formula	case	functional	remark	result
reaction of CrO2Cl2 with H2O2 to form CrO2(OOH)Cl and HCl in the gas phase	-	transition-state theory with Eckart tunneling on ωB97M-V//ωB97X-D3(BJ)	this method missed its lab check on rates	log10 of the reaction probability per collision (100 °C, high-pressure limit) -16.0; log10 of the reaction probability per collision (200 °C, high-pressure limit) -13.8; log10 of the reaction probability per collision (300 °C, high-pressure limit) -12.4; log10 of the reaction probability per collision (400 °C, high-pressure limit) -11.3
bare β-Ga2O3(010)	C atom (bonded to 3 H and C) of intact adsorbed acetic acid, coverage 0.73 per nm²	r²SCAN+rVV10	the surface is metastable, as it has a lower form; at best metastable, as a reacted form is lower; a bond of the surface opens	bond length C-H 1.09 Å; bond length C-C 1.51 Å; height above the adsorbate-free surface's top heavy atom 2.3 Å